Ti$_3$Ni$_3$GeSi$_2$ (space group No. 189) by r2SCAN → color coordinate L* 76, a* -1, colour coordinate b* 3, CIELAB chroma C* 3
ordered Sc$_3$GeTe$_{0.5}$S$_{1.5}$ (space group No. 12) by r2SCAN → color coordinate L* 70, a* -1, colour coordinate b* 4, CIELAB chroma C* 4